First-principles data

Formula, Symmetry, System, Theory, Remark, E(α = 1 μm⁻¹) [eV]
Ag₂NaCsTe₂, P6̄m2, "gap: HSE06, wavelength: 589, thickness: 500", "r2SCAN+rVV10 with independent particles and HSE06's gap, where absorption reaches 1 per μm", -, 1.31
NbRhCa₂O₆, P2₁/c, "gap: HSE06, wavelength: 589, thickness: 500", "r2SCAN with independent particles and HSE06's gap, where absorption reaches 1 per μm", -, 1.51
MnHfF6, Pmn21, "gap: HSE06, wavelength: 589, thickness: 500", "r2SCAN+U with independent particles and HSE06's gap, where absorption reaches 1 per μm", "by direct transitions alone, 0.09 eV above the indirect gap", 7.08
UMnF₆, Fm3̄m, "gap: HSE06, wavelength: 589, thickness: 500", "r2SCAN+U with independent particles and HSE06's gap, where absorption reaches 1 per μm", -, 3.88
In₂SrS₄, Cmcm, "gap: HSE06, wavelength: 589, thickness: 500", "r2SCAN+rVV10 with independent particles and HSE06's gap, where absorption reaches 1 per μm", "by direct transitions alone, 0.24 eV above the indirect gap", 2.01
MgCsP, P4/nmm, "gap: HSE06, wavelength: 589, thickness: 500", "r2SCAN+rVV10 with independent particles and HSE06's gap, where absorption reaches 1 per μm", "by direct transitions alone, 0.25 eV above the indirect gap", 2.22